Simulation summary

Within r2SCAN+rVV10, 2,2,6,6-tetramethyl-3,5-heptanedione (enol) adsorbed on amorphous SiO2 with 4.1 OH per nm² (coverage 0.34 per nm², intact) (remark: one small patch, and a learned potential made the glass; the surface is metastable, as it has a lower form) is found to have a length of the shortest O-H···O H-bond, measured from the surface H atom to the acceptor of 1.72 Å, a largest Δr(O–H) upon adsorption of -0.019 Å, a largest Δr(C–O) upon adsorption of 0.015 Å and a largest change in C-C bond length on adsorption of -0.011 Å.